Calculated properties

1. elementary step SiH₄* → SiH₃* + H* on O-covered Ru(0001) with 7.9 preadsorbed O atoms per nm², surface cell area 1.02 nm²: r²SCAN+rVV10//rev-vdW-DF2 (remark: the same calculation in rev-vdW-DF2 missed its lab check on clean surfaces' barriers; it may split as it lands; the top lies below the separated reactants or products) reaction barrier measured from the adsorbed reactant 0.02 eV
2. carbon-depositing step CNH₂* → NH₂* + C* on the (321) face of molybdenum: rev-vdW-DF2 (remark: this method missed its lab check) reaction barrier measured from the adsorbed reactant 0.86 eV